TaLaPb2O6 in C2/m was studied in PBE, where its CBM effective mass equals 0.37 mₑ.